Computed values

(0001)-oriented wurtzite Al0.75Sc0.25N between shorted (110)-oriented vanadium electrodes (8 cation planes thick, ordered alloy with zigzag chains of the rarer cation, bcc V strained to fit the film, single domain, at the interface that the polarization points toward) was studied in r²SCAN+rVV10 (remark: not checked against measurements; the electrode is strained by up to 5.3%; an interface reacted), where its Sc(film)–V(electrode) contacts per unit interface area equals 13.9 per nm², its shortest contact distance between film Sc and electrode V atoms equals 2.75 Å and its average Sc(film)–V(electrode) bond length equals 3.26 Å.